Simulation summary

1. L12 NbRu3 (Pm-3m), (311) surface, 5.8 Å film: PET-MAD-S 1.6 (machine-learned potential) surface energy γ 2.98 J m-2
2. Pt2In3 (P-3m1), Bi substituting for In (6-fold site), 1 in 18: GGA-PBEsol electronic density of states near the Fermi level (within about 0.4 eV) 0.285 states/eV per atom
3. In4Te2SeS (R3m), As incorporated on the Te sublattice (As_Te) (site 1 of 2), 1 of 8 replaced: r2SCAN+rVV10 calculated widest gap in the density of states around EF 0.513 eV, calculated ε(lowest unoccupied) − ε(highest occupied) 0.000 eV
4. Cs2AgCuBr6 (I4/mmm): HSE (remark: doubtful) absorption edge at α = 10 μm⁻¹ 0.470 eV, reflectance at 589 nm 28.01 %, index of refraction at 589 nm 1.037, absorption index k at 589 nm 1.270, index of refraction at 193 nm 2.069, absorption index k at 193 nm 0.401
5. (110)-oriented Ir3Zn7 surface (C2/m), 14.7 Å thin film: GGA-PBEsol work function Φ 4.41 eV
6. Pd5Au2Ag (Pbam), neutral Ag-on-Au antisite, 32-atom cell, from the pure elements: HSE (remark: doubtful: it includes the strain energy of another functional's geometry) ΔEf 0.06 eV
7. (110)-oriented body-centered tetragonal gallium surface, 18.0 Å thin film: r²SCAN surface energy γ 0.57 J m-2; vs expt.: Ga (Cmce): mean surface energy 0.767 J/m² (283 to 293 K)
8. silicon monotelluride (C2), 2D sheet, layer number N = 1: LDA E_vac − E_VBM 4.22 eV